Computed values

Calculations on IrMoO₅ (space group Amm2) (+2.4% biaxial strain in (001), no Poisson relaxation) with MACE-MPA-0 (machine-learned potential) yield an energy relative to the unstrained cell of 19.81 meV/atom and a mean in-plane stress, positive in tension of 9.093 GPa.

With PET-MAD-S 1.6 (machine-learned potential), we obtain for BaSb2 (space group P21/m) (+1.5% uniaxial strain along [010]) an energy relative to the unstrained cell of 1.038 meV/atom and a uniaxial stress, positive in tension of 0.612 GPa.

Calculations on Fe₂Co₂PtNi₇ (space group Pmm2) (ε_biax = +3% in the (001) plane) with EAM (force field) yield an energy relative to the unstrained cell of 6.097 meV/atom and a mean in-plane stress, positive in tension of 2.304 GPa.

With SevenNet-l3i5 (machine-learned potential), we obtain for TiMoGe₂ (space group P6̄m2) (ε_biax = +1.6% in the (0001) plane) an energy relative to the unstrained cell of 3.339 meV/atom and a mean in-plane stress, positive in tension of 1.934 GPa.

With PET-OMat-S (machine-learned potential), we obtain for Sc₂GaAlO₆ (space group Cm) (+3.6% biaxial strain in (100), no Poisson relaxation) an energy relative to the unstrained cell of 26.04 meV/atom and a mean in-plane stress, positive in tension of 9.445 GPa.

With PBE, we obtain for Mg₃CdZn₂O₆ (space group P3m1) (+2% biaxial strain in (0001), no Poisson relaxation) an energy relative to the unstrained cell of 7.504 meV/atom and a mean in-plane stress, positive in tension of 4.694 GPa.

Calculations on Fe₈Co₇Ni (space group P4/mmm) (ε_biax = -3% in the (001) plane) with PBE (remark: doubtful) yield an energy relative to the unstrained cell of 10.84 meV/atom.

Calculations on Ruddlesden–Popper Sr₄Ti₃O₁₀ (uniaxial [100] strain of -1.6%) with rigid-ion Morse (force field) yield an energy relative to the unstrained cell of 1.690 meV/atom and a uniaxial stress, positive in tension of -2.691 GPa.

Calculations on Ga₂AlBAs₄ (space group P3m1) (uniaxial [11̄00] strain of -1.5%) with PET-OMAD-S (machine-learned potential) yield an energy relative to the unstrained cell of 1.521 meV/atom and a uniaxial stress, positive in tension of -1.594 GPa.

With PET-OMat-S (machine-learned potential), we obtain for Pb3HgMgTe5 (space group R3m) (+2.4% uniaxial strain along [0001]) an energy relative to the unstrained cell of 2.385 meV/atom and a uniaxial stress, positive in tension of 1.072 GPa.

With PET-OMat-S (machine-learned potential), we obtain for In3GaO6 (space group R3) (-3% biaxial strain in the (0001) plane, other dimensions held) an energy relative to the unstrained cell of 30.83 meV/atom and a mean in-plane stress, positive in tension of -14.21 GPa.

Calculations on rock-salt RbBr (+3% biaxial strain in (110), no Poisson relaxation) with MACE-MPA-0+D3(BJ) (machine-learned potential) yield an energy relative to the unstrained cell of 6.659 meV/atom and a mean in-plane stress, positive in tension of 0.833 GPa.

Calculations on Cu₃NbSe₃S (space group R3m) (+2% biaxial strain in (112̄0), no Poisson relaxation) with PET-MAD-S 1.6 (machine-learned potential) yield an energy relative to the unstrained cell of 4.576 meV/atom and a mean in-plane stress, positive in tension of 1.598 GPa.

Calculations on an isolated sheet of Sb₄S₃SeTe₂ (+2.4% in-plane uniaxial strain perpendicular to the shortest lattice vector, other dimensions fixed) with PET-MAD-S 1.6+D3(BJ) (machine-learned potential) yield an energy relative to the unstrained cell of 2.843 meV/atom and a uniaxial stress, positive in tension of 0.581 N/m.

With PET-OMat-S (machine-learned potential), we obtain for NbSiC₂ (space group P3m1) (ε_biax = -1.6% in the (0001) plane) an energy relative to the unstrained cell of 7.112 meV/atom and a mean in-plane stress, positive in tension of -5.657 GPa.

With PBE+D3(BJ), we obtain for alpha-SnO (space group P4/nmm) (+3.6% biaxial strain in the (001) plane, other dimensions held) an energy relative to the unstrained cell of 22.77 meV/atom and a mean in-plane stress, positive in tension of 5.372 GPa.

Calculations on Ti₂MoNbRu₄ (space group Pmmm) (ε_biax = -2.4% in the (100) plane) with PET-MAD-S 1.6 (machine-learned potential) yield an energy relative to the unstrained cell of 16.29 meV/atom and a mean in-plane stress, positive in tension of -6.981 GPa.

Calculations on NbTi₃Si₂Ge₂ (space group Pmmm) (uniaxial [010] strain of +2.25%) with PET-OMat-S (machine-learned potential) yield an energy relative to the unstrained cell of 2.751 meV/atom and a uniaxial stress, positive in tension of 2.550 GPa.

Calculations on SnGeO₄ (space group Cmmm) (ε_biax = -2% in the (001) plane) with CHGNet 0.3.0 (machine-learned potential) yield an energy relative to the unstrained cell of 7.756 meV/atom and a mean in-plane stress, positive in tension of -5.708 GPa.

Calculations on an isolated sheet of Zr₄SSe₇ (under an in-plane biaxial strain of +3%) with PET-OMat-S (machine-learned potential) yield an energy relative to the unstrained cell of 16.35 meV/atom and a mean in-plane stress, positive in tension of 1.994 N/m.

With PET-OMat-S (machine-learned potential), we obtain for TiMoN₂O₂ (space group C2/m) (ε_biax = +1% in the (010) plane) an energy relative to the unstrained cell of 2.094 meV/atom and a mean in-plane stress, positive in tension of 2.492 GPa.

With PBE, we obtain for Cd₂HgZnS₄ (space group P3m1) (uniaxial [112̄0] strain of -1%) an energy relative to the unstrained cell of 0.398 meV/atom and a uniaxial stress, positive in tension of -0.514 GPa.

With PW91, we obtain for LaAgO₂ (space group P6̄m2) (ε_biax = -3% in the (0001) plane) (remark: doubtful: it includes the strain energy of another functional's geometry) an energy relative to the unstrained cell of 14.94 meV/atom.

Calculations on ZnSnO₃ (space group C2/m) (uniaxial [010] strain of +3.6%) with PBE+D3 (remark: doubtful: it includes the strain energy of another functional's geometry) yield an energy relative to the unstrained cell of 6.091 meV/atom.